Simulation summary

Rb2Au2Si [Fd-3m]
functional: PBE
heat of formation: -0.17 eV atom⁻¹

CrVO<sub>3</sub> (chromium vanadium oxide) [C2/c, no. 15]
functional: PBE
heat of formation: -2.00 eV atom⁻¹

Eu<sub>9</sub>O<sub>6</sub>N<sub>2</sub>Cl<sub>2</sub> [R-3m, no. 166]
functional: PBE
heat of formation: -2.34 eV atom⁻¹

RbTaF6 [R-3]
functional: HSE06
heat of formation: -3.40 eV atom⁻¹